[HSE06] Se on S's site in free-standing monolayer 1T-PtS2 (remark: such sites, shapes and spins missed their lab check): N_↑ − N_↓ (q = +1) = 1 μB, nearest-neighbor Se–Pt distance in charge state +1 = 2.48 Å, Bader partial charge on the Se atom, cell charge +1 = 0.03 e, N_↑ − N_↓ (q = 0) = 0.0 μB, nearest-neighbor Se–Pt distance in charge state 0 = 2.48 Å, Bader partial charge on the Se atom, cell charge 0 = -0.03 e
[HSE06] adsorbed Sb atom (Sb_ad) on free-standing monolayer 1T-ZrSe2 (remark: such sites, shapes and spins missed their lab check): N_↑ − N_↓ (q = -1) = 0.0 μB, nearest-neighbor Sb–Se distance in charge state -1 = 2.57 Å, Sb atom height h relative to the outer atomic plane of the sheet at charge -1 = 1.13 Å, Bader partial charge on the Sb atom, cell charge -1 = 0.06 e
[HSE06] Si dangling bond (backed by three Si) with added SH near the interface of HfO2 on Si(001), 0.6 Å deep in Si, interface 1, top HfO2/Si(001) interface (remark: one site in one model): net spin magnetic moment in charge state 0 = 0.00 μB
[HSE06] Ta on Mo's site in free-standing monolayer MoS2 (2H) under 4% biaxial tension (remark: such sites, shapes and spins missed their lab check): N_↑ − N_↓ (q = -1) = 0.0 μB, nearest-neighbor Ta–S distance in charge state -1 = 2.46 Å, Bader partial charge on the Ta atom, cell charge -1 = 1.94 e